DFT results

When a normal Si–Si bond in the vicinity of the Si0.5Ge0.5(001)/SiO2 interface (Si0.5Ge0.5 at the in-plane lattice constant of Si) (1.5 Å into the Si0.5Ge0.5 from interface 1, at a site bonded to 1 Ge + 1 O + 2 Si) is calculated with hybrid DFT (HSE06) (remark: one site in one model; shallow levels aren't counted), the q (E_VBM ≤ EF ≤ E_CBM, Si0.5Ge0.5) is 0.00 e.